DFT results

[r²SCAN+SOC] monoclinic fergusonite lutetium niobate, -2% uniaxial strain along [010] (remark: doubtful): hole mass (harmonic mean over directions) = 2.046 m_e
[GGA-PBEsol] Pt3Fe3Mn2 in R3m (remark: doubtful: the run may have ended in a false, metastable or unconverged electronic or spin state): density of states within about 0.4 eV of the Fermi level = 1.021 states/eV per atom, largest spin moment on one atom = 3.279 μB
[r²SCAN] CdSnO3 in R-3c, +1% biaxial strain in the (0001) plane: strain normal to the (0001) plane = -0.965 %
[PBEsol+SOC] Cu9Mn2Sb in P4/mmm: net moment = 0.69 μB/atom